MoSeBr3 (space group P2/c, No. 13) by r²SCAN+U+rVV10 → formation energy -0.56 eV per atom
Nb2Mn3Ge (space group R-3m, No. 166) by r2SCAN → formation energy -0.22 eV per atom
BaSr2CdBr8 (space group P2/m, No. 10) by r²SCAN+rVV10 → formation energy -2.03 eV per atom
FeNiPt (space group C2, No. 5) by r2SCAN → formation energy -0.22 eV per atom
Th3NbN6 (space group Cmc2_1, No. 36) by r2SCAN → formation energy -1.59 eV per atom
ScTi2In4 (space group I4/mmm, No. 139) by r2SCAN → formation energy -0.32 eV per atom
Ca8Pd3Ag2 (space group Cmmm, No. 65) by r2SCAN → formation energy -0.40 eV per atom
Tl2HgCdF6 (space group C2/m) by r2SCAN → formation energy -1.99 eV per atom